DFT results

Within DFT (LDA), ScNi3As2 in C2/m is found to have an E_f of -0.73 eV/atom.

Within HSE06+D3, In7GaSb8 in P-4m2, No. 115 is found to have a magnetization M of 0.00 μ_B/atom.

FeAl3(1 0 1) in P42/mnm, No. 136 (spin-restricted) was studied in DFT-r2SCAN (remark: may be polar), where its surface energy per unit area equals 2.04 J/m^2.

Within DFT-r2SCAN, Nd3Ni3Bi4 in I-43d, No. 220 is found to have a bulk modulus of 75 GPa.

Within DFT-r2SCAN, the (102) surface of Cu2HgSnTe4 in I-42m is found to have a surface energy per unit area of 0.35 J/m^2.

Au3SnP7 in P21/m was studied in the study of doping limits (r2SCAN, against HSE06's band edges), where its EC − EF at the n-type doping limit equals -0.33 eV, its p-type pinning level E_pin − E_VBM equals -0.68 eV and its lower of the n-type and p-type doping limits equals -0.68 eV.

Within DFT-r2SCAN, LiPa3O8 in Pm-3m, No. 221 is found to have a bulk modulus of 195 GPa.

3R-MoSe2 in R3m (scheme: MBD-FI, parts: layers) was studied in HSE06 without dispersion (on r2SCAN+rVV10's structures), where its exfoliation energy (HSE06, no vdW correction) equals -2.6 meV/Å^2.

Within DFT-r2SCAN, Fe3NiP2 in Amm2, No. 38 (remark: the magnetic order is undecided) is found to have a magnetization M of 0.85 μ_B/atom.

Within RPBE, the (100) surface of CaIrB in Cmce is found to have a ΔE_ads(CO) at the RPBE level of -1.20 eV.

Within DFT-r2SCAN, ScZr in P-6m2, No. 187 is found to have a surface energy of the most stable facet and termination of 1.20 J/m^2 and a work function of the most stable termination of the lowest-energy surface of 3.91 eV.

HfTaC in Pnma, No. 62 was studied in revTPSS, where its density equals 13.94 g cm⁻³ and its DOS(EF) equals 0.50 per eV per atom.